DFT results

1. Cu2HgSnSe3S (space group #8), F_{i}: the study of a defect (r²SCAN, against HSE06's band edges) ΔE_f of the defect at midgap under optimal growth conditions for its formation 1.38 eV, interstitial formation energy at mid-gap (elemental reference) -1.96 eV
2. Ba2Si3O8 (space group #4), H_{i}: the study of a defect (r²SCAN, against HSE06's band edges) ΔE_f of the defect at midgap under optimal growth conditions for its formation 0.94 eV
3. stannite Cu2ZnSiTe4 (space group #121), O_{i}: the study of a defect (r²SCAN+rVV10, against HSE06's band edges) ΔE_f of the defect at midgap under optimal growth conditions for its formation 3.40 eV, interstitial formation energy at mid-gap (elemental reference) -1.18 eV
4. B (space group Pnnm), Be on B's site: the study of a defect (r²SCAN, against HSE06's band edges) ΔE_f of the defect at midgap under optimal growth conditions for its formation 1.91 eV
5. Zn3TeS2 (space group Cc), interstitial Fe: the study of a defect (r²SCAN, against HSE06's band edges) ΔE_f of the defect at midgap under optimal growth conditions for its formation 2.41 eV, interstitial formation energy at mid-gap (elemental reference) 2.41 eV
6. CdGaSbTe (space group #160), Ga_{i}: the study of a defect (r²SCAN+rVV10, against HSE06's band edges) ΔE_f of the defect at midgap under optimal growth conditions for its formation 1.14 eV, interstitial formation energy at mid-gap (elemental reference) 1.14 eV
7. barium titanium oxide BaTi5O11 (space group #14), Ga_{Ti}: the study of a defect (r²SCAN, against HSE06's band edges) ΔE_f of the defect at midgap under optimal growth conditions for its formation 0.96 eV
8. GaAl7O12 (space group R-3), interstitial Cr: the study of a defect (r²SCAN, against HSE06's band edges) ΔE_f of the defect at midgap under optimal growth conditions for its formation 5.18 eV, interstitial formation energy at mid-gap (elemental reference) 4.13 eV
9. Cd2Ge2AsP3 (space group #5), Ga_{Ge}: the study of a defect (r²SCAN, against HSE06's band edges) ΔE_f of the defect at midgap under optimal growth conditions for its formation 0.26 eV, formation energy of the defect on its preferred site (Fermi level at midgap, most favourable chemical potentials) 0.26 eV
10. lanthanum yttrium oxide LaY3O6 (space group #206), F_{i}: the study of a defect (r²SCAN, against HSE06's band edges, with one trapped carrier's self-interaction removed) ΔE_f of the defect at midgap under optimal growth conditions for its formation -0.13 eV, interstitial formation energy at mid-gap (elemental reference) -3.95 eV
11. pyrite PtN2, Ru_{Pt}: the study of a defect (r²SCAN, against HSE06's band edges) ΔE_f of the defect at midgap under optimal growth conditions for its formation 0.29 eV
12. cesium lead oxide Cs2PbO2 (space group #2), Cu_{Pb}: the study of a defect (r²SCAN+rVV10, against HSE06's band edges) ΔE_f of the defect at midgap under optimal growth conditions for its formation 0.61 eV
13. CaSi2B2O8 (space group #62), Cu_{i}: the study of a defect (r²SCAN, against HSE06's band edges) ΔE_f of the defect at midgap under optimal growth conditions for its formation 2.84 eV, Cu_i formation energy (E_F at midgap, elemental Cu reference) 2.84 eV
14. scandium gallium oxide ScGaO3 (space group #185), Ta_{Sc}: the study of a defect (r²SCAN, against HSE06's band edges, with one trapped carrier's self-interaction removed) ΔE_f of the defect at midgap under optimal growth conditions for its formation -1.36 eV
15. indium sulfide InS (space group #58), Ti_{In}: the study of a defect (r²SCAN, against HSE06's band edges) ΔE_f of the defect at midgap under optimal growth conditions for its formation 1.76 eV
16. ordered Ge0.125Si0.875O2 (space group #152), Be_{i}: the study of a defect (r²SCAN, against HSE06's band edges) ΔE_f of the defect at midgap under optimal growth conditions for its formation 2.49 eV, interstitial formation energy at mid-gap (elemental reference) -0.79 eV
17. MgCdSi2P4 (space group I-4), Co on Si's site: the study of a defect (r²SCAN, against HSE06's band edges) ΔE_f of the defect at midgap under optimal growth conditions for its formation 2.55 eV, formation energy of the defect on its preferred site (Fermi level at midgap, most favourable chemical potentials) 2.55 eV
18. CuAu-I In0.5Al0.5As, Mg_{In}: the study of a defect (r²SCAN+rVV10, against HSE06's band edges) ΔE_f of the defect at midgap under optimal growth conditions for its formation 0.27 eV
19. cadmium tin antimonide CdSnSb2 (space group #122), Cu_{i}: the study of a defect (r²SCAN+rVV10, against HSE06's band edges) ΔE_f of the defect at midgap under optimal growth conditions for its formation 1.00 eV, interstitial formation energy at mid-gap (elemental reference) 1.00 eV
20. titanium tin oxide TiSnO4 (space group #65), Al_{Ti}: the study of a defect (r²SCAN, against HSE06's band edges, with one trapped carrier's self-interaction removed) ΔE_f of the defect at midgap under optimal growth conditions for its formation 0.68 eV
21. orthorhombic PbZrO3, Ca_{Zr}: the study of a defect (r²SCAN, against HSE06's band edges, with one trapped carrier's self-interaction removed) ΔE_f of the defect at midgap under optimal growth conditions for its formation 0.00 eV
22. AgBS2 (space group #122), P_{S}: the study of a defect (r²SCAN, against HSE06's band edges) ΔE_f of the defect at midgap under optimal growth conditions for its formation 1.19 eV
23. gallium aluminum oxide Ga2Al4O9 (space group #165), N_{i}: the study of a defect (r²SCAN, against HSE06's band edges) ΔE_f of the defect at midgap under optimal growth conditions for its formation 7.51 eV, interstitial formation energy at mid-gap (elemental reference) 6.48 eV
24. ordered Mg0.8Cd0.2Se (space group #156), P_{Se}: the study of a defect (r²SCAN+rVV10, against HSE06's band edges, with one trapped carrier's self-interaction removed) ΔE_f of the defect at midgap under optimal growth conditions for its formation 0.92 eV